Simulation summary

With optB88-vdW, we obtain for a neutral S-on-Mo antisite (next to 3 S and 3 Se) in Mo2SSe3 [P-3m1] (36-atom cell) a total spin magnetic moment of the cell of 0.098 μB and a maximum atom-resolved spin moment of 0.017 μB.

Calculations on a lithium-on-germanium substitution in a sheet of GeTiO3 (substituted fraction x = 1/6) with SCAN yield a total spin magnetic moment of the cell of 1 μB and a maximum atom-resolved spin moment of 0.326 μB.

Calculations on a neutral Cl vacancy in K2PtCl4 [P4/mmm] (28-atom cell) with BLYP yield a total spin magnetic moment of the cell of 1 μB and a maximum atom-resolved spin moment of 0.676 μB.

Calculations on a nitrogen-on-oxygen substitution (site 10 of 10) in TaNbV2O10 [Pm] (doped with 5% nitrogen) with WC yield a total spin magnetic moment of the cell of 1 μB and a maximum atom-resolved spin moment of 0.601 μB.

With LDA, we obtain for Ge substituting for In (site 2 of 3) in In3GaSe3S [P3m1] (1 in 12) (remark: doubtful: the moment doesn't fit the electron count, so bands are partly filled on this k-mesh) a total spin magnetic moment of the cell of 0.554 μB and a maximum atom-resolved spin moment of 0.123 μB.

With r2SCAN, we obtain for an indium-on-germanium substitution (site 2 of 3) in Ge3BrI5 [P3m1] (doped with 16.7% indium) (remark: doubtful) a total spin magnetic moment of the cell of 0.278 μB and a maximum atom-resolved spin moment of 0.091 μB.

Calculations on a tin-on-aluminum substitution in tetragonal gamma-lithium metaaluminate (substituted fraction x = 1/8) with LDA yield a total spin magnetic moment of the cell of 0.926 μB and a maximum atom-resolved spin moment of 0.169 μB.

Calculations on a silver-on-cadmium substitution (site 2 of 2) in CdHgZnS3 [P3m1] (doped with 16.7% silver) with PBEsol (remark: doubtful) yield a total spin magnetic moment of the cell of 0.001 μB and a maximum atom-resolved spin moment of 0.000 μB.

Calculations on a neutral gallium interstitial in GaAlN2 [Cm] (supercell of 48 atoms) with PBEsol yield a total spin magnetic moment of the cell of 1 μB and a maximum atom-resolved spin moment of 0.210 μB.

With PBEsol, we obtain for an oxygen-on-nitrogen substitution (next to 3 Si) in Ge3Si3N8 [P-6] (substituted fraction x = 1/16) (remark: doubtful) a total spin magnetic moment of the cell of 0.500 μB and a maximum atom-resolved spin moment of 0.017 μB.

With LDA+U, we obtain for a neutral Si-on-Cr antisite in a sheet of CrSiTe3 (30-atom cell) (remark: doubtful: the moment doesn't fit the electron count, so bands are partly filled on this k-mesh) a total spin magnetic moment of the cell of 15.5 μB and a maximum atom-resolved spin moment of 3.562 μB.

With r2SCAN, we obtain for P substituting for S in rock-salt CaS [Fm-3m] (12.5% P) a total spin magnetic moment of the cell of 1 μB and a maximum atom-resolved spin moment of 0.318 μB.